Calculated properties

An O atom (bonded to 1 In, 1 Ga and 1 Zn; 3.60 Å from the defect) at interstitial H (charge -1; as a hydroxyl; nearest metals Zn at 2.5 Å, Zn at 2.5 Å, In at 2.6 Å, Ga at 2.7 Å and Ga at 2.9 Å) in a-InGaZnO4 (low density, 5.53 g/cc) was studied in LAK on r2SCAN geometries (remark: such values missed their lab check; a learned potential made the glass; metals trap two of the electrons, and in HSE06 such forms are almost never as stable as charge +1), where its electric quadrupole coupling constant C_Q of the O-17 nucleus equals 5.35 MHz.